Computed values

alpha-aluminum(III) oxide, N dopant on an O site neighboring a Cu interstitial defect, charge +2, spin 1, about C1 symmetry, nucleus: Cu with 5 O at 1.93 to 2.01 Å, 1 N at 1.94 Å and 2 Al at 2.26 to 2.28 Å, part of the defect and with the most spin / r2SCAN on HSE06 geometries (remark: transition-metal guests' couplings missed their lab check; much of the isotropic part may be the PAW potential's error; the orbital term is left out, and may be large) / copper-63 isotropic hyperfine parameter: -198 MHz
monoclinic hafnium(IV) oxide, Si dopant on a Hf site neighboring a Cu interstitial defect, charge +2, spin 1/2, about C1 symmetry, nucleus: Cu with 5 O at 1.91 to 2.24 Å, 1 Si at 2.52 Å and 1 Hf at 2.74 Å, part of the defect and with the most spin / HSE06 (remark: transition-metal guests' couplings missed their lab check; much of the isotropic part may be the PAW potential's error; the orbital term is left out, and may be large) / copper-63 isotropic hyperfine parameter: -317 MHz